Relaxed structures from a DFT study of interstitial Be at the As core of the 90° Shockley partial in GaAs (F-43m)

They can include metastable forms and reference structures, such as a clean host or a free molecule. Learned potentials proposed many of the starting structures, and made any amorphous part.

The defect in the dipole's cell (As288BeGa288, charge +2), relaxed in r2SCAN:
577
Lattice="19.6274 -19.6999 0.0151 21.968 19.6999 -0.0305 0 0 16.0337" pbc="T T T"
As 20.448 -16.825 0.016
Ga 22.735 -15.992 0.016
As 15.699 -13.522 0.013
As 22.628 -13.541 0.009
Ga 18.017 -12.702 0.016
As 10.985 -10.269 0.023
As 17.973 -10.244 0.01
Ga 20.29 -9.43 0.006
As 20.314 -6.972 0.004
Ga 22.63 -6.154 -0.002
Ga 29.461 -6.244 0.011
Ga 8.6 -6.138 0.019
Ga 15.697 -6.145 0.003
As 29.5 -3.815 -0.005
As 8.51 -3.674 0.023
As 15.816 -3.685 -0.001
As 22.739 -3.694 -0.006
As 36.195 -3.721 0.026
Ga 3.821 -2.879 0.017
Ga 18.174 -2.868 0.001
As 18.508 -0.421 -0.001
Ga 1.138 0.421 0.019
As 35.486 2.849 -0.015
As 21.141 2.876 -0.008
As 14.355 3.007 -0.004
Ga 30.636 3.54 0.036
Ga 23.479 3.706 -0.014
Ga 37.797 3.724 -0.01
Ga 16.644 3.766 -0.005
As 30.625 6.046 0.024
As 16.71 6.2 0.003
As 23.586 6.16 -0.007
Ga 32.948 6.94 -0.005
Ga 19.005 7.007 -0.006
Ga 25.919 6.962 -0.004
As 12.135 9.425 -0.015
As 25.953 9.425 -0.003
As 19.022 9.454 0.001
Ga 14.426 10.238 0.023
Ga 28.281 10.236 0.007
Ga 21.323 10.27 -0.007
As 21.283 12.726 -0.007
As 28.253 12.706 -0.004
Ga 16.668 13.524 0.008
Ga 23.589 13.538 -0.01
As 23.482 15.996 -0.016
Ga 18.842 16.816 -0.005
Ga 31.772 -2.979 0.124
As 3.486 -0.422 0.068
Ga 7.903 0.423 0.075
As 14.39 12.682 0.059
As 31.536 -0.569 0.228
Ga 13.893 0.626 0.246
Ga 11.623 0.622 1.336
Be 32.96 0.46 1.496
As 12.23 -3.582 1.865
Ga 24.296 0.422 1.923
As 10.971 2.941 1.906
As 17.005 -16.81 2.024
Ga 19.306 -15.98 2.023
As 19.182 -13.53 2.017
As 26.053 -13.5 1.992
Ga 14.505 -12.734 2.023
Ga 21.483 -12.712 2.012
As 14.474 -10.257 2.013
As 21.436 -10.26 2.009
As 28.313 -10.249 1.988
Ga 30.623 -9.489 2
Ga 9.819 -9.413 2.029
Ga 16.808 -9.43 2.017
Ga 23.735 -9.44 2.007
As 30.607 -7.062 1.999
As 16.835 -6.963 2.02
As 23.744 -6.992 2.005
As 9.828 -6.918 2.018
Ga 19.17 -6.152 2.011
Ga 26.046 -6.198 1.998
Ga 12.172 -6.07 1.95
As 5.03 -3.685 2.03
As 19.288 -3.691 2.015
As 26.108 -3.747 1.995
Ga 28.41 -2.997 1.994
Ga 21.624 -2.86 1.998
Ga 35.068 -2.879 2.034
Ga 14.664 -2.824 1.983
As 28.509 -0.522 1.983
As 21.94 -0.41 1.979
As 34.844 -0.423 2.026
Ga 17.473 0.435 2.019
Ga 39.319 0.44 1.991
As 31.863 2.596 2.044
As 4.249 2.873 2.006
As 17.713 2.885 2
As 24.64 2.864 1.98
Ga 27.024 3.643 1.981
Ga 34.323 3.615 2.028
Ga 20.023 3.712 1.996
Ga 6.499 3.764 1.966
Ga 13.217 3.833 1.976
As 27.097 6.115 1.991
As 34.131 6.089 2
As 13.273 6.249 2.002
As 20.128 6.166 1.998
Ga 29.45 6.902 2.021
Ga 8.71 7.022 1.95
Ga 15.577 7.005 2.006
Ga 22.439 6.99 1.996
As 15.579 9.442 2.018
As 22.474 9.447 1.998
As 29.471 9.397 2.008
Ga 17.87 10.263 2.003
Ga 24.791 10.263 1.997
As 17.828 12.713 2.004
As 24.764 12.725 1.996
Ga 20.119 13.535 1.998
Ga 27.084 13.549 2.001
As 20.01 15.989 1.993
Ga 22.296 16.814 1.987
As 22.007 19.275 1.988
Ga 32.875 -6.206 2.085
Ga 7.347 -2.816 2.065
As 15.171 -0.403 2.063
Ga 4.652 0.429 2.066
As 32.82 -3.753 2.163
As 7.038 -0.358 2.205
Ga 30.723 0.263 2.462
As 11.756 -0.371 3.669
Ga 11.167 -2.772 3.921
Ga 9.864 3.817 3.938
As 9.853 6.243 3.948
As 20.453 -16.822 4.03
Ga 22.739 -15.987 4.024
As 15.709 -13.52 4.027
As 22.626 -13.54 4.018
Ga 18.024 -12.702 4.022
Ga 24.914 -12.718 4.01
As 10.983 -10.282 4.026
As 24.865 -10.275 4.009
As 17.978 -10.248 4.018
Ga 27.16 -9.479 3.997
Ga 13.305 -9.401 4.01
Ga 20.294 -9.435 4.014
As 20.315 -6.98 4.013
As 27.148 -7.049 4.001
As 13.319 -6.909 3.988
Ga 29.458 -6.34 4.003
Ga 22.625 -6.158 4.009
Ga 15.673 -6.116 4.022
Ga 8.672 -6.031 4.027
As 29.436 -3.927 3.991
As 22.726 -3.704 4.005
As 36.235 -3.723 4.014
As 15.763 -3.646 4.031
As 8.694 -3.518 4.032
Ga 3.796 -2.891 4.024
Ga 18.143 -2.85 4.015
Ga 25.037 -2.892 4.002
As 3.473 -0.431 4.025
As 25.242 -0.435 3.998
As 38.254 -0.412 4.009
Ga 1.152 0.427 4.012
Ga 20.839 0.431 4.01
Ga 27.519 0.395 3.979
Ga 35.949 0.453 3.978
As 28.167 2.791 4.008
As 14.293 2.888 3.963
As 21.149 2.878 3.997
As 35.504 2.876 4.049
As 7.583 2.993 3.992
Ga 16.589 3.706 4
Ga 23.488 3.703 3.985
Ga 37.817 3.731 4.006
As 30.626 6.008 4.026
As 16.684 6.159 4.007
As 23.596 6.163 3.993
Ga 32.951 6.923 4.012
Ga 12.144 7.032 4.003
Ga 18.985 6.98 4.001
Ga 25.93 6.975 3.987
As 19.01 9.432 4.002
As 25.972 9.445 3.995
As 12.133 9.457 4.005
Ga 14.436 10.237 4.021
Ga 21.312 10.257 4.002
Ga 28.306 10.273 4.001
As 14.412 12.674 4.043
As 21.274 12.712 4.001
As 28.309 12.762 3.997
Ga 16.686 13.523 4.009
Ga 23.578 13.528 3.998
As 23.464 15.984 3.994
Ga 18.871 16.824 4.002
As 18.486 -0.403 4.062
Ga 14.057 0.424 4.057
Ga 30.644 3.49 4.091
Ga 31.646 -3.042 4.202
Ga 8.06 0.609 4.267
As 31.106 -0.652 4.775
Ga 10.328 0.614 5.356
As 28.807 -0.644 5.774
As 34.843 -0.459 5.934
As 10.951 2.933 5.917
As 17.002 -16.816 6.049
Ga 19.303 -15.983 6.039
As 19.178 -13.531 6.031
As 26.052 -13.501 6.027
Ga 14.524 -12.697 6.027
Ga 21.481 -12.715 6.026
As 21.434 -10.262 6.021
As 28.312 -10.254 6.002
As 14.488 -10.232 6.013
Ga 30.614 -9.475 6.026
Ga 9.819 -9.416 6.027
Ga 16.818 -9.422 6.02
Ga 23.734 -9.443 6.012
As 16.845 -6.962 6.014
As 23.745 -6.995 6.012
As 30.605 -7.047 6.029
As 9.827 -6.921 6.029
Ga 19.176 -6.151 6.015
Ga 26.05 -6.211 6.008
Ga 12.169 -6.069 6.011
As 26.103 -3.767 6.008
As 5.008 -3.711 6.019
As 19.29 -3.694 6.011
As 12.221 -3.576 6.007
Ga 28.402 -3.049 5.982
Ga 21.622 -2.865 6.011
Ga 35.094 -2.924 6.014
Ga 7.318 -2.839 6.018
As 21.918 -0.414 6.021
Ga 24.227 0.445 6.014
Ga 39.356 0.436 6.005
As 4.244 2.883 6.016
As 17.695 2.877 6.008
As 24.619 2.88 5.997
Ga 13.24 3.736 5.973
Ga 20.016 3.702 6
Ga 26.989 3.691 5.984
Ga 6.508 3.763 6.023
As 27.082 6.148 5.998
As 13.263 6.179 5.991
As 20.123 6.16 6.004
As 34.17 6.157 6.019
Ga 29.439 6.917 6.011
Ga 8.714 7.012 5.968
Ga 15.558 6.987 6.009
Ga 22.438 6.98 5.998
As 15.572 9.429 6.021
As 22.47 9.438 6.003
As 29.467 9.407 6.002
Ga 17.869 10.245 6.005
Ga 24.788 10.249 5.999
As 17.836 12.692 6.003
As 24.756 12.71 6
Ga 20.123 13.531 6.008
Ga 27.074 13.529 5.995
As 20.02 15.986 6.006
Ga 22.305 16.818 6.006
As 22.054 19.284 6.009
Ga 32.899 -6.27 6.072
As 32.872 -3.834 6.13
Ga 14.628 -2.793 6.058
As 6.792 -0.417 6.103
Ga 4.498 0.431 6.051
Ga 17.318 0.435 6.066
As 31.954 2.808 6.131
Ga 34.28 3.703 6.051
As 14.923 -0.339 6.195
Ga 32.599 0.436 6.408
As 10.195 -0.4 7.677
Ga 10.825 -2.799 7.923
As 25.455 -0.422 7.928
Ga 27.842 0.415 7.878
Ga 35.938 0.379 7.928
Ga 9.878 3.783 7.934
As 20.459 -16.824 8.044
Ga 22.743 -15.987 8.038
As 15.692 -13.529 8.036
As 22.635 -13.534 8.029
Ga 18.011 -12.705 8.034
Ga 24.914 -12.674 8.02
As 10.983 -10.26 8.039
As 17.971 -10.247 8.029
As 24.882 -10.234 8.017
Ga 13.314 -9.421 8.02
Ga 20.289 -9.431 8.024
Ga 27.185 -9.435 8.006
As 20.315 -6.972 8.023
As 27.198 -6.99 8.013
As 13.348 -6.947 7.996
Ga 22.632 -6.153 8.018
Ga 29.504 -6.205 8.027
Ga 8.599 -6.136 8.033
Ga 15.694 -6.144 8.021
As 29.558 -3.751 8.016
As 36.23 -3.78 8.008
As 8.509 -3.672 8.038
As 15.812 -3.685 8.018
As 22.741 -3.692 8.015
Ga 3.824 -2.883 8.039
Ga 18.168 -2.868 8.022
Ga 25.059 -2.867 8.004
As 18.496 -0.42 8.022
As 38.249 -0.432 7.996
Ga 20.816 0.437 8.01
As 28.182 2.847 7.966
As 35.469 2.823 8.036
As 7.634 2.888 8.005
As 21.138 2.881 8.009
As 14.355 3.007 8.011
Ga 23.475 3.714 8.001
Ga 37.778 3.716 8.022
Ga 16.643 3.768 8.009
As 30.61 6.091 8.026
As 9.845 6.211 7.966
As 16.709 6.203 8.014
As 23.584 6.166 8.008
Ga 12.144 6.99 7.993
Ga 19.005 7.007 8.01
Ga 25.918 6.968 8.008
Ga 32.945 6.952 8.018
As 12.136 9.417 8
As 25.951 9.429 8.009
As 19.021 9.454 8.015
Ga 14.432 10.219 8.032
Ga 28.281 10.234 8.009
Ga 21.323 10.267 8.01
As 21.284 12.721 8.013
As 28.253 12.705 8.005
Ga 16.689 13.479 8.008
Ga 23.591 13.535 8.009
As 23.486 15.992 8.009
Ga 18.858 16.803 8.009
As 3.502 -0.424 8.1
Ga 1.162 0.423 8.066
Ga 7.904 0.422 8.091
Ga 30.589 3.609 8.067
As 14.404 12.656 8.066
Ga 31.871 -3.016 8.193
Ga 13.893 0.625 8.261
As 32.441 -0.629 8.69
Ga 11.622 0.621 9.352
As 34.707 -0.606 9.801
As 12.229 -3.578 9.883
As 28.747 -0.481 9.92
Ga 24.3 0.429 9.947
As 10.972 2.939 9.922
As 17.004 -16.816 10.042
Ga 19.305 -15.98 10.043
As 19.18 -13.53 10.035
As 26.052 -13.503 10.01
Ga 14.478 -12.745 10.038
Ga 21.483 -12.709 10.029
As 14.468 -10.263 10.03
As 21.44 -10.256 10.025
As 28.308 -10.257 10.006
Ga 30.617 -9.507 10.014
Ga 9.818 -9.402 10.044
Ga 16.801 -9.434 10.034
Ga 23.741 -9.431 10.023
As 30.603 -7.083 10.016
As 16.834 -6.965 10.037
As 23.761 -6.98 10.019
As 9.827 -6.91 10.034
Ga 19.169 -6.152 10.028
Ga 26.065 -6.176 10.012
Ga 12.172 -6.065 9.967
As 5.033 -3.691 10.05
As 19.287 -3.69 10.033
As 26.149 -3.72 10.004
Ga 35.103 -3.024 10.028
Ga 21.623 -2.857 10.016
Ga 28.454 -2.94 10.01
Ga 14.662 -2.822 10.002
As 21.943 -0.407 9.997
Ga 17.467 0.441 10.041
Ga 39.287 0.431 10.017
As 4.254 2.871 10.026
As 17.712 2.89 10.018
As 24.631 2.873 9.995
Ga 34.165 3.569 10.023
Ga 20.023 3.718 10.016
Ga 27.008 3.664 10.001
Ga 6.501 3.762 9.984
Ga 13.217 3.83 9.993
As 27.09 6.132 10.006
As 34.109 6.069 10.012
As 13.273 6.245 10.018
As 20.126 6.172 10.017
Ga 29.436 6.938 10.035
Ga 8.708 7.015 9.967
Ga 15.578 6.999 10.023
Ga 22.44 6.991 10.016
As 15.58 9.434 10.035
As 22.474 9.448 10.018
As 29.465 9.422 10.02
Ga 17.871 10.256 10.024
Ga 24.792 10.261 10.016
As 17.828 12.704 10.028
As 24.765 12.722 10.016
Ga 20.118 13.528 10.019
Ga 27.086 13.543 10.018
As 20.008 15.982 10.016
Ga 22.292 16.812 10.01
As 21.986 19.272 10.016
Ga 32.888 -6.305 10.113
Ga 7.349 -2.819 10.084
As 15.166 -0.401 10.083
Ga 4.662 0.427 10.092
As 31.71 2.764 10.109
As 32.854 -3.878 10.214
As 7.046 -0.36 10.225
Ga 30.998 0.392 10.366
As 11.753 -0.37 11.689
Ga 11.167 -2.771 11.94
Ga 27.631 0.389 11.898
As 20.456 -16.825 12.044
Ga 22.741 -15.987 12.041
As 15.686 -13.541 12.036
As 22.625 -13.541 12.034
Ga 18.008 -12.715 12.035
Ga 24.913 -12.717 12.027
As 10.984 -10.266 12.042
As 17.973 -10.257 12.032
As 24.865 -10.275 12.025
Ga 27.159 -9.478 12.013
Ga 13.306 -9.393 12.024
Ga 20.29 -9.439 12.029
As 20.318 -6.981 12.026
As 27.149 -7.047 12.016
As 13.321 -6.904 12.004
Ga 29.459 -6.338 12.017
Ga 22.63 -6.154 12.02
Ga 15.675 -6.114 12.038
Ga 8.673 -6.031 12.047
As 29.447 -3.926 11.998
As 22.74 -3.698 12.014
As 15.765 -3.644 12.048
Ga 3.794 -2.894 12.042
Ga 25.054 -2.878 12.003
Ga 18.144 -2.848 12.032
As 3.467 -0.435 12.043
As 25.324 -0.425 11.981
As 38.087 -0.428 11.963
Ga 1.141 0.422 12.03
Ga 20.844 0.432 12.028
Ga 35.695 0.41 11.97
As 28.15 2.816 12.021
As 14.293 2.89 11.982
As 21.15 2.88 12.015
As 35.435 2.857 12.012
As 7.585 2.99 12.009
Ga 16.589 3.709 12.02
Ga 23.49 3.705 12.008
Ga 37.772 3.703 12.002
Ga 9.866 3.813 11.955
As 9.852 6.238 11.964
As 16.683 6.16 12.028
As 23.598 6.164 12.013
Ga 32.946 6.943 12.018
Ga 12.143 7.026 12.02
Ga 18.984 6.983 12.023
Ga 25.932 6.977 12.013
As 12.13 9.448 12.022
As 19.008 9.436 12.029
As 25.973 9.446 12.016
Ga 14.439 10.207 12.049
Ga 21.311 10.257 12.023
Ga 28.306 10.275 12.025
As 21.271 12.712 12.024
As 28.31 12.762 12.018
Ga 16.68 13.503 12.041
Ga 23.577 13.526 12.018
As 23.462 15.982 12.015
Ga 18.847 16.819 12.013
As 36.221 -3.746 12.064
As 8.695 -3.519 12.051
As 18.489 -0.401 12.079
Ga 14.054 0.427 12.078
Ga 30.563 3.626 12.086
As 30.599 6.102 12.063
As 14.415 12.634 12.085
Ga 31.662 -3.048 12.199
Ga 8.063 0.607 12.285
As 31.122 -0.642 12.632
Ga 10.332 0.615 13.381
As 28.84 -0.644 13.743
As 10.952 2.935 13.936
As 16.984 -16.82 14.038
Ga 19.292 -15.99 14.043
As 19.17 -13.537 14.042
As 26.05 -13.504 14.042
Ga 14.524 -12.694 14.039
Ga 21.475 -12.719 14.039
As 21.43 -10.265 14.036
As 28.308 -10.259 14.017
As 14.49 -10.23 14.025
Ga 30.609 -9.48 14.04
Ga 9.82 -9.414 14.049
Ga 16.819 -9.421 14.034
Ga 23.73 -9.444 14.026
As 30.59 -7.056 14.047
As 16.848 -6.961 14.028
As 23.743 -6.996 14.026
As 9.829 -6.92 14.048
Ga 26.046 -6.208 14.02
Ga 12.171 -6.068 14.028
Ga 19.179 -6.149 14.028
As 26.104 -3.761 14.013
As 5.009 -3.712 14.037
As 19.297 -3.692 14.023
As 12.222 -3.575 14.025
Ga 28.408 -3.05 13.989
Ga 21.632 -2.863 14.02
Ga 7.319 -2.841 14.036
As 34.753 -0.453 14.034
As 21.95 -0.415 14.023
Ga 24.272 0.434 14.002
Ga 39.259 0.425 13.975
As 4.245 2.881 14.031
As 17.696 2.877 14.027
As 24.623 2.875 14.018
Ga 13.241 3.738 13.992
Ga 20.017 3.701 14.019
Ga 26.99 3.682 14.007
Ga 34.263 3.714 14.036
Ga 6.508 3.761 14.04
As 27.084 6.143 14.024
As 13.262 6.181 14.011
As 20.124 6.159 14.024
As 34.171 6.166 14.022
Ga 8.712 7.008 13.984
Ga 15.559 6.984 14.034
Ga 22.439 6.979 14.018
As 22.472 9.437 14.023
As 29.465 9.421 14.039
Ga 24.79 10.248 14.021
Ga 17.864 10.253 14.034
As 17.825 12.704 14.044
As 24.757 12.709 14.019
Ga 20.113 13.538 14.026
Ga 27.075 13.527 14.016
As 20.003 15.995 14.023
Ga 22.29 16.822 14.017
As 21.99 19.283 13.997
Ga 32.882 -6.274 14.092
Ga 35.05 -2.918 14.052
Ga 14.63 -2.792 14.075
As 6.793 -0.418 14.12
Ga 4.499 0.43 14.062
Ga 17.32 0.435 14.083
As 31.931 2.864 14.073
Ga 29.433 6.938 14.061
As 15.572 9.425 14.055
As 32.837 -3.843 14.151
As 14.924 -0.338 14.213
Ga 32.49 0.488 14.28
As 10.194 -0.401 15.698
Ga 10.825 -2.8 15.941
As 25.462 -0.43 15.942
Ga 27.869 0.397 15.859
Ga 24.906 -12.684 16.035
As 24.868 -10.247 16.033
Ga 27.169 -9.455 16.021
Ga 13.315 -9.425 16.034
As 27.165 -7.019 16.028
As 13.35 -6.949 16.012
Ga 25.057 -2.872 16.014
As 38.233 -0.422 16.014
Ga 20.832 0.431 16.013
Ga 35.92 0.399 16.017
As 28.209 2.828 15.985
As 7.634 2.889 16.023
Ga 9.878 3.786 15.953
As 9.846 6.215 15.983
Ga 12.143 6.996 16.012
